Crystal; Symmetry; Case; Theory; Calculated band gap Eg [eV]
Ag4Ge2S4TeSe; Cm; +1% biaxial strain in the (001) plane; PBEsol; 0.26
Li2Ti7Nb6O30; P3; uniaxial strain ∥ [1-100]: -3%; LAK; 3.11